First-principles data

According to r2SCAN+rVV10, brannerite-type zinc metavanadate has a G of 51 GPa and a Young's modulus E of 131 GPa.

At the DFT-r2SCAN level, Ti36Al20N21 in P-3m1 shows a ΔH<sub>f</sub> of -1.3 eV/atom.